Calculated properties

Within isotropic Eliashberg theory in r2SCAN, Zr4N3 (space group I4/mmm, #139) is found to have a superconducting T_c within the isotropic approximation to Eliashberg theory of 7.6 K.
Within isotropic Eliashberg theory in r2SCAN, SnMgDy (space group I4/mmm, #139) is found to have a superconducting T_c within the isotropic approximation to Eliashberg theory of 0.0 K.